Relaxed structures from a DFT study of an O vacancy near the interface of SiO2 on 4H-SiC(1-100)

They can include metastable forms and reference structures, such as a clean host or a free molecule. Learned potentials proposed many of the starting structures, and made any amorphous part.

A periodic cell (C80H4O68Si112, charge -2), relaxed in HSE06:
264
Lattice="12.3112 0 0 0 10.0772 0 -0.1149 0.7693 25.09" pbc="T T T"
Si 7.633 5.151 0.188
Si 4.537 5.27 0.187
C 7.774 7.057 0.209
C 4.619 7.183 0.164
H 3.046 10.016 0.184
Si 1.488 5.283 0.332
C 1.501 7.173 0.253
Si 10.756 5.132 0.372
C 10.752 7.024 0.379
Si 6.105 2.679 1.147
Si 3.037 2.773 1.128
C 9.158 4.527 1.136
C 6.085 4.564 1.052
Si 3.068 7.75 1.148
Si 6.178 7.757 1.07
Si 12.304 2.635 1.172
Si 9.193 2.682 1.242
C -0.002 4.523 1.185
C 3.044 4.667 1.191
Si 9.223 7.741 1.217
Si 12.289 7.747 1.202
C 3.054 9.618 1.206
C 6.178 9.642 1.172
C 9.2 9.638 1.198
C 12.244 9.625 1.21
Si 4.602 0.19 2.036
C 1.541 2.074 2.028
C 4.56 2.089 2.002
Si 1.511 0.181 2.057
Si 7.672 0.176 2.109
Si 10.732 0.172 2.115
C 7.637 2.073 2.071
C 10.752 2.067 2.075
Si 6.12 5.205 2.885
Si 9.186 5.197 2.931
C 3.063 7.125 2.924
C 6.159 7.103 2.856
Si 3.054 5.238 2.961
Si 12.29 5.187 2.964
C 9.216 7.093 2.958
C 12.293 7.087 2.95
Si 1.524 2.693 3.818
Si 4.578 2.697 3.801
Si 7.652 2.692 3.836
Si 10.75 2.688 3.841
C 1.52 4.583 3.844
C 4.595 4.588 3.804
C 7.649 4.58 3.805
C 10.734 4.576 3.82
Si 1.521 7.732 3.839
Si 4.613 7.739 3.794
Si 7.671 7.721 3.827
C 1.509 9.62 3.823
C 4.603 9.627 3.805
Si 10.756 7.716 3.855
C 7.672 9.609 3.853
C 10.743 9.606 3.86
Si -0.021 0.168 4.733
Si 3.056 0.171 4.707
Si 6.127 0.174 4.722
Si 9.208 0.166 4.745
C -0.015 2.066 4.695
C 3.054 2.067 4.687
C 6.111 2.068 4.689
C 9.201 2.063 4.696
Si 1.511 5.213 5.629
Si 4.595 5.216 5.593
Si 7.663 5.212 5.601
Si 10.742 5.209 5.613
C 1.516 7.106 5.607
C 4.606 7.111 5.565
C 7.671 7.103 5.59
C 10.753 7.099 5.614
Si -0.023 2.688 6.477
Si 3.049 2.693 6.467
Si 6.117 2.691 6.472
Si 9.206 2.688 6.473
C 3.06 4.584 6.486
C 6.123 4.579 6.468
C 9.207 4.578 6.482
C 12.274 4.579 6.499
Si -0.025 7.723 6.524
Si 3.065 7.728 6.488
Si 6.136 7.732 6.483
Si 9.212 7.724 6.508
C -0.022 9.612 6.494
C 3.053 9.616 6.47
C 6.129 9.62 6.48
C 9.213 9.612 6.499
C 1.517 2.062 7.336
C 4.574 2.07 7.333
C 7.662 2.065 7.322
C 10.749 2.063 7.325
Si 1.516 10.243 7.383
Si 7.673 10.249 7.378
Si 10.754 10.239 7.399
Si 4.585 10.252 7.367
C 6.144 7.106 8.239
Si 3.058 5.218 8.285
Si 6.128 5.212 8.252
Si 9.215 5.215 8.285
Si 12.264 5.209 8.305
C -0.031 7.097 8.291
C 3.068 7.107 8.251
C 9.216 7.102 8.266
Si 1.501 2.685 9.114
Si 4.571 2.699 9.111
Si 7.671 2.687 9.101
Si 10.74 2.693 9.102
C 1.504 4.574 9.139
C 7.662 4.58 9.107
Si 4.617 7.73 9.141
C 1.517 9.607 9.145
C 4.588 9.617 9.121
C 7.678 9.616 9.135
C 4.606 4.589 9.164
C 10.729 4.585 9.223
Si 1.516 7.72 9.181
Si 7.681 7.732 9.155
Si 10.746 7.704 9.234
C 10.755 9.591 9.158
C -0.04 2.034 9.925
C 6.106 2.068 9.907
C 9.223 2.051 9.921
C 3.03 2.062 9.994
Si 3.051 10.239 10.03
Si 9.224 10.249 10.036
Si 6.132 10.267 9.995
Si -0.025 10.21 10.065
Si 1.501 5.23 10.92
Si 7.655 5.219 10.879
C 1.544 7.103 10.92
C 4.659 7.121 10.912
C 7.677 7.119 10.925
Si 4.657 5.221 10.98
C 10.723 7.096 11.014
Si 10.725 5.222 11.097
Si 6.172 2.644 11.679
Si 9.165 2.615 11.718
Si 12.233 2.637 11.666
C 6.127 9.67 11.744
Si 3.027 2.731 11.754
C 9.105 4.499 11.822
C 3.05 4.607 11.758
Si 3.095 7.722 11.761
Si 6.167 7.814 11.804
C -0.008 9.636 11.85
C 3.053 9.618 11.813
C 9.238 9.634 11.811
C -0.002 4.52 11.866
C 6.206 4.543 11.852
Si 9.195 7.774 11.858
Si 0.002 7.667 12.073
C 7.662 2.034 12.448
C 10.725 2.039 12.57
C 1.447 2.131 12.62
C 4.573 2.108 12.559
Si 4.607 10.3 12.648
Si 7.674 10.358 12.617
Si 1.517 10.287 12.697
Si 10.77 10.263 12.724
O 8.665 4.692 13.212
O 3.336 6.987 13.22
Si 3.064 5.399 13.429
O 6.346 7.524 13.428
O 8.945 7.476 13.482
H 10.696 2.482 13.571
Si 7.07 4.37 13.589
Si 0.427 4.424 13.686
O 1.094 2.878 13.838
Si 4.745 2.979 14.142
O 7.64 9.69 14.129
H 4.645 9.851 14.055
O 4.172 4.537 14.242
O 1.645 5.354 14.194
O 1.71 9.827 14.245
Si 7.642 8.07 14.284
O 10.823 9.872 14.338
O 6.327 3.134 14.425
O 11.543 4.688 14.759
O 6.851 5.403 14.859
O 3.994 2.228 15.361
Si 1.736 9.035 15.633
O 2.804 7.813 15.711
Si 11.19 9.408 15.835
O 7.644 7.85 15.906
O 0.228 8.503 15.902
Si 11.25 4.554 16.335
Si 6.108 5.276 16.295
O 5.101 6.548 16.415
O 10.88 3.005 16.6
O 9.966 8.678 16.566
O 11.542 0.555 16.826
Si 4.058 2.971 16.796
O 5.338 3.935 16.82
Si 4.003 7.642 16.785
O 2.21 10.101 16.781
O 9.982 5.396 16.86
O 2.826 3.982 17.055
O 4.611 9.154 17.051
O 0.278 4.9 17.223
Si 8.522 8.35 17.187
O 7.295 5.264 17.374
Si 11.688 1.961 17.514
O 0.914 2.42 17.702
Si 3.551 10.249 17.676
O 4.075 1.701 17.824
Si 1.439 3.944 17.842
Si 8.761 5.518 17.924
O 7.816 9.627 17.968
O 3.284 7.223 18.189
O 8.722 7.124 18.275
O 11.096 2.043 19.007
O 8.947 4.365 19.089
O 3.239 9.707 19.184
O 1.765 4.314 19.383
Si 3.353 8.122 19.527
Si 8.036 10.217 19.487
O 9.603 9.818 19.665
O 7.907 1.807 19.75
O 4.813 7.843 20.157
Si 8.576 3.278 20.265
O 2.09 7.709 20.431
O 11.707 8.205 20.377
O 7.022 9.349 20.473
Si 11.285 2.167 20.596
Si 10.673 9.4 20.79
Si 1.201 4.36 20.888
O 9.897 2.827 21.092
O 0.179 3.121 21.084
O 0.435 5.786 21.053
Si 0.644 7.395 21.063
Si 6.113 8.107 21.068
O 11.515 0.664 21.161
O 6.931 6.712 21.245
O 7.783 4.222 21.37
O 2.441 4.163 21.95
O 9.67 8.968 21.97
Si 7.796 5.663 22.145
O 9.24 6.426 22.347
O 5.5 8.367 22.536
O 0.658 7.909 22.58
Si 9.378 7.878 23.087
O 2.949 8.98 23.143
Si 2.747 4.513 23.502
Si 4.487 8.932 23.635
O 7.322 5.466 23.7
Si 1.422 8.793 23.672
O 0.776 10.299 23.711
O 4.095 5.422 23.761
O 4.976 10.496 23.758
O 7.656 0.887 23.882
O 10.499 0.855 23.922
O 1.461 5.419 23.919
O 8.009 8.225 23.927
H 10.692 5.493 24.048
O 10.655 8.096 24.062
Si 11.987 1.026 24.592
Si 6.184 1.109 24.578
Si 9.076 1.192 24.631
O 2.866 3.262 24.566
O -0.089 2.643 24.778
O 5.972 2.716 24.755
O 9.086 2.813 24.829

A periodic cell (C160H8O137Si224, charge +2), relaxed in HSE06:
529
Lattice="12.3112 10.0772 0 -12.3112 10.0772 0 -0.1149 0.7693 25.09" pbc="T T T"
Si -4.686 5.165 0.198
Si 4.531 5.28 0.186
C -4.545 7.07 0.212
C 7.771 7.071 0.207
C -7.7 7.192 0.165
C 4.612 7.193 0.171
H -9.277 10.027 0.188
H 3.042 10.026 0.189
Si -4.68 15.242 0.189
Si 4.533 15.357 0.187
Si 1.484 5.293 0.327
C 1.496 7.182 0.255
Si 1.484 15.365 0.325
C 1.493 17.254 0.254
Si -1.559 5.143 0.368
C -1.566 7.035 0.381
Si -1.56 15.221 0.37
C -1.564 17.112 0.386
Si 3.028 2.786 1.132
C -3.157 4.539 1.143
Si -9.251 7.76 1.137
Si -6.143 7.771 1.062
Si 3.062 7.761 1.142
Si 6.173 7.77 1.064
Si -6.214 12.769 1.146
Si 3.033 12.861 1.131
C -3.157 14.618 1.145
C -6.231 14.655 1.06
C 6.078 14.653 1.066
Si -0.012 2.646 1.171
Si -3.123 2.695 1.244
C -0.006 4.533 1.188
C 3.038 4.678 1.198
Si -3.094 7.756 1.209
Si -0.027 7.759 1.193
Si 9.218 7.755 1.213
C -9.267 9.629 1.211
C -0.073 9.637 1.211
C 3.048 9.629 1.213
C -6.142 9.654 1.174
C -3.117 9.652 1.197
C 6.173 9.653 1.178
C 9.195 9.651 1.202
Si -0.013 12.724 1.17
Si -3.124 12.773 1.239
Si 6.101 12.768 1.152
C -0.007 14.611 1.189
C 3.039 14.753 1.197
Si -0.026 17.833 1.198
C -0.073 19.711 1.213
C 1.531 2.086 2.045
Si -7.717 10.281 2.028
Si 4.598 10.279 2.032
C -7.76 12.18 2.013
C 1.533 12.164 2.039
C 4.555 12.178 2.015
C -1.564 2.078 2.086
Si -10.81 10.271 2.053
Si -4.646 10.268 2.097
Si -1.586 10.263 2.105
Si 1.503 10.27 2.05
Si 7.668 10.266 2.104
Si 10.727 10.261 2.109
C -4.679 12.164 2.075
C -1.565 12.157 2.083
C 7.636 12.161 2.084
Si -6.199 5.217 2.879
Si -3.129 5.212 2.921
Si 6.113 5.218 2.88
C -6.163 7.116 2.862
C 3.057 7.138 2.932
C 6.154 7.117 2.866
Si -3.13 15.288 2.926
C 3.054 17.216 2.929
Si -0.026 5.2 2.955
Si 3.047 5.252 2.957
C -3.102 7.107 2.959
C -0.023 7.1 2.953
Si -0.027 15.277 2.956
Si 3.046 15.328 2.955
C -3.101 17.184 2.966
C -0.024 17.177 2.959
Si -1.567 2.704 3.839
Si 1.512 2.708 3.823
C -4.666 4.593 3.808
C -1.582 4.59 3.823
C 4.587 4.602 3.814
Si -4.647 7.736 3.811
Si -1.562 7.732 3.839
Si 1.515 7.747 3.829
Si 7.666 7.735 3.822
Si -7.708 7.754 3.784
Si 4.607 7.752 3.789
C -10.812 9.635 3.835
C -7.718 9.642 3.812
C 1.502 9.635 3.83
C 4.598 9.64 3.815
Si -7.742 12.789 3.8
Si -4.664 12.785 3.828
Si -1.569 12.781 3.838
Si 1.515 12.784 3.816
Si 4.572 12.787 3.799
Si 7.651 12.783 3.837
C -4.667 14.673 3.814
C -1.582 14.669 3.829
C 4.587 14.678 3.811
Si -1.562 17.808 3.846
Si 1.513 17.825 3.829
C 1.512 4.596 3.852
C -4.645 9.624 3.853
C -1.575 9.621 3.862
C 7.669 9.623 3.863
C 10.737 9.619 3.869
C 1.512 14.674 3.851
Si -0.032 0.186 4.728
C -0.032 2.081 4.724
Si -9.264 10.264 4.699
Si -6.189 10.268 4.705
Si -3.111 10.261 4.729
Si -0.03 10.262 4.721
Si 3.049 10.261 4.698
Si 6.123 10.264 4.714
Si 9.204 10.258 4.738
C -9.269 12.159 4.707
C -6.203 12.16 4.693
C -3.117 12.158 4.711
C -0.027 12.16 4.713
C 3.046 12.157 4.699
C 6.109 12.157 4.702
C 9.203 12.155 4.722
Si -4.653 5.227 5.581
Si -1.574 5.227 5.593
Si 1.503 5.228 5.62
Si 4.588 5.229 5.586
C -7.718 7.125 5.577
C -4.647 7.118 5.59
C -1.566 7.116 5.613
C 1.51 7.121 5.614
C 4.599 7.125 5.581
C 7.668 7.12 5.607
Si -4.654 15.305 5.593
Si -1.576 15.301 5.603
Si 1.503 15.304 5.618
Si 4.587 15.306 5.579
C -1.565 17.192 5.626
C 1.508 17.199 5.619
Si -0.042 2.71 6.492
Si 3.038 2.71 6.47
C -3.107 4.595 6.479
C -0.048 4.596 6.505
C 3.05 4.599 6.501
Si -6.179 7.75 6.463
Si -3.107 7.745 6.48
Si -0.033 7.743 6.5
Si 3.057 7.742 6.481
Si 6.13 7.748 6.48
C -9.269 9.634 6.484
C -6.186 9.636 6.479
C -3.106 9.632 6.499
C -0.033 9.632 6.499
C 3.044 9.63 6.48
C 6.126 9.636 6.492
C 9.211 9.63 6.515
Si -6.195 12.786 6.454
Si -3.116 12.785 6.473
Si -0.037 12.783 6.479
Si 3.038 12.783 6.458
Si 6.115 12.782 6.462
Si 9.209 12.785 6.484
C -6.194 14.674 6.473
C -3.108 14.676 6.495
C -0.044 14.675 6.512
C 3.05 14.676 6.493
C 6.118 14.669 6.463
Si -3.104 17.821 6.497
Si -0.033 17.822 6.504
Si 3.055 17.825 6.476
C -0.036 19.708 6.512
Si -7.725 10.269 7.346
C -7.73 12.161 7.328
C -4.657 12.162 7.345
C 4.569 12.157 7.337
C 7.667 12.156 7.342
C -1.573 2.089 7.418
C 1.49 2.082 7.366
Si -10.806 10.269 7.369
Si -4.646 10.269 7.359
Si -1.57 10.265 7.381
Si 1.506 10.261 7.367
Si 4.578 10.261 7.355
Si 7.667 10.264 7.368
Si 10.742 10.269 7.398
C -1.581 12.166 7.363
C 1.505 12.158 7.352
Si -3.101 5.234 8.246
C -6.17 7.12 8.234
Si -6.193 15.307 8.237
Si 6.12 15.307 8.215
Si -0.054 5.229 8.281
Si 3.052 5.227 8.281
C -3.106 7.121 8.258
C -0.041 7.119 8.288
C 3.06 7.119 8.273
C 6.141 7.124 8.257
Si -3.101 15.301 8.276
Si -0.051 15.294 8.293
Si 3.049 15.299 8.269
C -3.1 17.197 8.293
C -0.037 17.195 8.31
C 3.06 17.195 8.276
Si 1.484 2.71 9.125
C -4.654 4.599 9.081
Si -7.685 7.748 9.123
Si 1.513 7.742 9.147
Si 4.612 7.739 9.146
Si -4.638 7.758 9.128
C -7.72 9.625 9.114
C -4.64 9.638 9.133
C 1.502 9.626 9.149
C 4.58 9.627 9.129
C 7.678 9.636 9.148
Si -7.724 12.79 9.075
Si -4.662 12.787 9.107
Si -1.594 12.784 9.13
Si 1.49 12.769 9.112
Si 4.554 12.784 9.083
Si 7.67 12.792 9.088
C -4.657 14.677 9.104
Si 1.522 17.828 9.133
Si -1.579 2.724 9.202
C -1.595 4.61 9.22
C 1.483 4.595 9.153
C 4.605 4.602 9.173
Si -1.588 7.744 9.171
Si 7.668 7.75 9.16
C -10.813 9.632 9.164
C -1.571 9.626 9.161
C 10.747 9.639 9.197
C -1.579 14.684 9.241
C 1.498 14.666 9.157
C 4.604 14.674 9.151
Si -1.584 17.83 9.174
C -9.267 12.132 9.913
C 6.113 12.146 9.889
Si -9.246 10.241 10.003
Si -0.036 10.24 10.047
Si 3.041 10.244 10.02
Si -6.186 10.273 9.982
Si -3.104 10.272 10.03
Si 6.12 10.26 9.977
C -0.055 12.129 9.969
C 3.023 12.145 9.998
C -6.211 12.153 9.953
C -3.133 12.156 9.998
C -0.025 2.111 10.117
Si 9.196 10.284 10.056
C 9.165 12.165 10.064
Si -0.026 20.381 10.055
Si -4.65 5.264 10.803
Si -4.656 15.311 10.849
Si 1.48 5.245 10.916
C -7.641 7.131 10.902
C -4.627 7.146 10.913
C 1.514 7.136 10.931
C 4.655 7.132 10.938
C 7.686 7.138 10.949
Si 1.496 15.271 10.932
Si 4.645 15.325 10.924
Si 4.643 5.231 10.981
Si -1.595 5.268 11.022
C -1.604 7.155 10.984
C 1.531 17.183 10.983
Si -1.562 15.291 11.084
C -1.587 17.208 11.081
Si -0.01 17.959 11.546
Si -9.281 12.791 11.607
Si 6.079 12.788 11.569
C 3.028 4.599 11.741
Si -0.08 12.722 11.705
Si -6.251 12.762 11.702
Si 3.008 12.806 11.741
C -3.208 4.572 11.784
Si 3.093 7.719 11.78
Si -6.127 7.817 11.808
Si -0.035 7.768 11.802
Si 6.169 7.803 11.834
C -9.234 9.581 11.789
C 3.045 9.615 11.809
C -6.177 9.684 11.75
C -3.101 9.693 11.822
C 6.129 9.679 11.75
Si -3.124 12.755 11.766
Si 9.173 12.792 11.842
C -3.186 14.642 11.802
C 3.072 14.685 11.752
C 6.206 14.669 11.799
Si 3.155 17.798 11.786
Si -0.024 2.768 11.93
C -0.053 4.656 11.928
Si -3.137 7.825 11.855
C -0.024 9.632 11.873
C 9.197 9.722 11.857
C -6.102 14.635 11.855
C 0.011 14.613 11.91
Si -3.165 17.912 11.91
C -0.02 19.728 11.9
C 4.582 12.17 12.509
Si -7.712 10.297 12.647
Si 4.589 10.278 12.63
C -1.589 12.141 12.632
C -7.804 12.181 12.584
C -4.72 12.198 12.624
C 1.451 12.195 12.645
C -1.6 2.104 12.732
C 1.605 2.065 12.655
Si -10.719 10.245 12.695
Si -4.666 10.332 12.657
Si 1.53 10.269 12.728
Si 7.6 10.338 12.687
C 7.478 12.233 12.67
Si -1.562 10.279 12.772
Si 10.733 10.313 12.804
O -3.615 15.016 13.148
O -3.634 4.854 13.168
O 3.269 6.94 13.225
O 3.407 17.031 13.227
O -0.088 7.107 13.301
Si 2.98 5.35 13.445
O -5.906 7.478 13.431
Si 3.152 15.435 13.429
O -3.342 7.54 13.482
O 6.375 7.523 13.466
Si -5.159 14.521 13.523
Si 7.09 14.69 13.473
O -3.353 17.665 13.534
Si 0.073 5.516 13.617
H -1.583 12.566 13.643
Si 0.48 14.475 13.744
H -1.626 2.483 13.764
O 2.115 2.537 13.931
O -4.998 12.908 13.864
O 1.135 12.936 13.871
O 6.843 13 13.887
H -7.678 9.837 14.049
H 4.638 9.882 14.05
Si -8.554 12.872 14.12
Si 4.876 12.985 14.054
O 1.555 5.259 14.184
O -10.585 9.71 14.21
O -4.702 9.713 14.166
O 1.729 9.746 14.24
O 7.578 9.744 14.201
O 4.31 14.518 14.183
O 1.729 15.413 14.185
O 3.996 4.418 14.31
Si -4.644 8.091 14.325
Si 7.634 8.11 14.359
O -1.482 9.848 14.352
O 10.822 9.824 14.355
O -0.931 5.084 14.801
O -0.702 14.826 14.784
O -5.589 5.21 14.89
O -5.671 15.198 14.857
O 4.416 12.224 15.362
O -8.127 12.178 15.485
O 2.802 7.734 15.735
Si 1.763 8.983 15.664
O 2.795 17.841 15.739
Si 1.758 19.089 15.67
O -4.653 7.823 15.919
O 7.65 7.838 15.944
O 0.24 8.487 15.917
Si -1.111 9.392 15.872
O 0.228 18.589 15.904
Si -1.119 19.502 15.893
O -1.283 3.091 16.448
Si -0.979 4.68 16.37
O -7.23 6.478 16.431
Si -0.955 14.638 16.386
Si -6.197 15.242 16.384
Si 6.128 15.331 16.407
O 5.086 6.415 16.455
O -2.353 8.661 16.56
O -1.331 13.084 16.569
O -2.357 18.784 16.592
O 2.286 10.082 16.744
Si 3.999 7.533 16.826
Si -8.325 7.582 16.836
O -10.055 10.107 16.759
O -0.748 10.63 16.818
O 11.558 10.704 16.777
Si 4.214 12.939 16.831
Si -8.126 12.943 16.915
O 5.464 13.939 16.894
O -2.193 15.496 16.942
O 4.641 9.034 17.047
O -6.826 13.871 16.955
O 2.92 13.882 16.981
O 2.949 3.892 17.077
O 0.437 4.939 17.143
O -2.209 5.434 17.071
O -7.699 9.079 17.08
Si -3.787 8.36 17.234
O 0.438 14.934 17.189
O -4.909 5.302 17.331
Si 8.524 8.351 17.254
O -4.879 15.348 17.259
Si -0.594 2.041 17.471
Si -0.586 12.026 17.532
O 0.949 2.443 17.707
Si 3.61 10.148 17.686
Si -8.741 10.183 17.727
O 0.963 12.439 17.735
Si 1.536 3.948 17.839
O 4.195 11.657 17.807
Si 1.553 13.939 17.845
O -8.167 11.682 17.931
Si -3.499 5.544 18.038
O -4.499 9.645 17.963
O 7.791 9.621 17.99
Si -3.47 15.585 17.955
O 3.273 7.144 18.221
O 3.272 17.217 18.218
O -3.603 7.156 18.337
O -3.561 17.19 18.304
O -1.262 2.133 18.926
O -1.225 12.117 18.992
O -3.351 14.426 19.098
O -3.411 4.371 19.163
O -9.12 9.621 19.194
O 3.249 9.636 19.174
O 1.826 4.346 19.371
O 1.889 14.349 19.366
Si -4.269 10.215 19.506
Si 8.031 10.205 19.525
Si -8.958 8.046 19.567
Si 3.357 8.056 19.562
O -2.704 9.795 19.648
O 9.601 9.787 19.644
O -4.383 11.878 19.773
O 7.901 11.868 19.787
O -7.474 7.803 20.138
O 4.827 7.797 20.161
Si -3.71 13.344 20.294
Si 8.565 13.332 20.329
O -0.607 8.182 20.371
O -0.593 18.247 20.363
Si -1.017 2.172 20.53
O 2.09 7.68 20.458
O -5.286 9.331 20.467
O 7.021 9.329 20.492
O 2.107 17.716 20.476
Si -1.001 12.227 20.586
Si -1.637 9.381 20.785
Si -1.618 19.459 20.763
Si 1.223 4.357 20.871
Si 1.256 14.405 20.861
O 0.204 3.109 20.999
O 0.43 5.766 21.047
O 11.55 10.734 21.048
O 0.239 13.159 21.018
O 0.449 15.812 21.007
O -2.394 2.799 21.094
Si 0.632 7.374 21.075
Si -6.189 8.088 21.073
Si 6.115 8.083 21.088
O -0.786 10.721 21.14
O -2.374 12.905 21.099
Si 0.638 17.424 21.07
O -5.373 6.692 21.254
O 6.941 6.696 21.256
O -4.495 14.294 21.388
O 7.784 14.266 21.438
O 2.44 4.153 21.953
O -2.646 8.963 21.964
O 9.706 8.985 21.969
O 2.466 14.228 21.952
Si -4.517 5.652 22.175
Si -4.495 15.738 22.16
O -3.076 6.419 22.374
O -3.06 16.519 22.358
O -6.826 8.364 22.526
O 5.491 8.355 22.546
O 0.641 7.901 22.588
O 0.641 17.948 22.585
Si -2.94 7.883 23.09
O -9.377 8.973 23.14
O 2.941 8.98 23.143
Si -2.922 17.975 23.086
Si 2.743 4.511 23.503
Si 2.753 14.585 23.504
Si -7.837 8.936 23.623
Si 4.477 8.937 23.634
O -5.006 5.471 23.724
Si 1.412 8.797 23.665
O -11.557 10.288 23.702
O 0.769 10.304 23.712
O -4.977 15.542 23.712
Si 1.405 18.86 23.658
O 4.091 5.421 23.77
O -7.346 10.497 23.759
O 4.97 10.499 23.763
O 4.098 15.498 23.772
O 1.459 5.421 23.921
O -4.31 8.235 23.931
O 8.017 8.243 23.929
O -1.819 10.944 23.919
O 10.492 10.945 23.919
O -4.664 10.977 23.883
O 7.649 10.976 23.885
O 1.464 15.489 23.92
H -1.622 5.494 24.048
H -1.626 15.575 24.049
O -1.664 8.111 24.067
O -1.652 18.193 24.074
Si -0.33 1.03 24.583
O 2.857 3.267 24.579
Si -0.329 11.113 24.584
Si -6.14 11.196 24.57
Si 6.176 11.197 24.575
Si -3.242 11.284 24.622
Si 9.07 11.283 24.625
O 2.867 13.34 24.579
O -0.089 2.646 24.787
O -0.093 12.729 24.785
O -6.354 12.803 24.762
O 5.965 12.803 24.767
O -3.23 12.904 24.832
O 9.081 12.902 24.837
